Calculated properties

crystal & system & functional & remark & ionisation energy (from the bulk band edge, mean of both faces) [eV] \\
\hline
unsupported 6-cation-layer slab model of the brookite TiO$_{2}$ (001) surface & 2 adsorbed HCl per face per 50 Å² surface unit cell, indices based on a 9.2 × 5.4 × 5.1 Å unit cell & r²SCAN+rVV10 & the same calculation in HSE06 missed its lab check; sensitive to the arrangement of H; the k-mesh can miss a band edge & 8.16 \\